Simulation summary

When gaseous WHEt5 (name: pentaethylhydridotungsten) is calculated with ωB97X-D3(BJ), the maximum C-W-H angle is 139 °.